According to r²SCAN ΔSCF on r²SCAN+rVV10 geometries, a surface Zr atom (bonded to 3 F and 4 O; 2.7 Å below the surface's top heavy atom; one of 3 alike) of fluorinated monoclinic ZrO2(-111) with a surface F density of 18.0 × 10¹⁴ cm⁻² (remark: its lab check passed, but had no case like this; the surface is metastable, as it has a lower form; less sure for a transition metal in a compound) has a Zr 3d5/2 CLS relative to the substrate component of 0.74 eV, an initial-state part of BE(Zr 3d5/2) − BE(substrate Zr 3d5/2) of 0.54 eV and a Zr 3d5/2 XPS shift due to final-state effects, measured from the substrate's own peak of 0.20 eV.

According to HSE06 ΔSCF on r²SCAN+rVV10 geometries, a Zr atom (in Cl3H2HfO3Zr; bonded to 2 O and 3 Cl) of the adsorbed product of the step Hf-O-H* + ZrCl4 → Hf-O-ZrCl3* + HCl (earlier: HfCl4 binds at O-H and loses Cl as HCl, then H2O replaces the grafted group's Cl with OH, releasing HCl (three times)) on α-cristobalite SiO2 (101) with silanol number αOH = 4.9 nm⁻² (single silanols) (surface coverage 0.61 nm⁻²) (remark: not checked against measurements; the product may have lower forms; less sure for a transition metal in a compound) has a shift in Zr 3d5/2 core ionisation energy relative to zirconium attached to 4 Cl in ZrCl4 gas of -1.13 eV.